Simulation summary

We ran r²SCANh on Zn26CrO27 (No. 225) and found that its crystal density is 6.91 g/cm3 and its energy above the convex hull of competing phases is 124 meV/atom.
When Sc5O2N3 (No. 71) is calculated with r²SCAN, the crystal density is 4.42 g/cm3, the energy above the convex hull of competing phases is 13 meV/atom, the atomization energy per atom is 6.68 eV per atom and the total density of states (TDOS) at E_F is 0.21 per eV per atom.
We ran r²SCAN on ThFeAl (No. 189) and found that its crystal density is 8.73 g/cm3, its energy above the convex hull of competing phases is 70 meV/atom, its atomization energy per atom is 4.92 eV per atom and its total density of states (TDOS) at E_F is 0.59 per eV per atom.
When Au3VTe4 (P-43m) is calculated with r²SCAN+rVV10, the crystal density is 8.12 g/cm3, the energy above the convex hull of competing phases is 104 meV/atom and the atomization energy per atom is 3.44 eV per atom.
When MnSn3O8 (No. 13) is calculated with r²SCAN+rVV10, the crystal density is 6.76 g/cm3, the energy above the convex hull of competing phases is 37 meV/atom and the atomization energy per atom is 5.00 eV per atom.
When bismuth monoselenide (BiSe) (No. 166) is calculated with r²SCAN+D4, the crystal density is 7.98 g/cm3, the energy above the convex hull of competing phases is 62 meV/atom and the total density of states (TDOS) at E_F is 0.30 per eV per atom. In the lab, BiSe (nevskite, P-3m1) shows a density of 8.31 g/cm³ (from X-ray cell).
When PtTi4O10 (No. 88) is calculated with r²SCAN, the crystal density is 5.22 g/cm3, the energy above the convex hull of competing phases is 75 meV/atom and the atomization energy per atom is 6.23 eV per atom.
We ran r²SCAN on KVO3·H2O (Pnma) and found that its crystal density is 2.59 g/cm3, its energy above the convex hull of competing phases is 13 meV/atom and its atomization energy per atom is 4.66 eV per atom.